Computed values

1. Ag (space group Fm3̄m), free-standing (110) slab, 1.74 nm thick,, 12 atomic layers: PBEsol + non-self-consistent spin-orbit coupling on rescaled r2SCAN geometries density of states at the Fermi level 0.291 states/(eV atom)
2. molybdenum silicide (MoSi₂) (space group I4/mmm), free-standing (110) slab, 1.81 nm thick,, 8 atomic layers, with 5.6 F atoms/nm² adsorbed in an ordered layer on the top face: r2SCAN density of states at the Fermi level (per atom of the conductor) 0.260 states/(eV atom)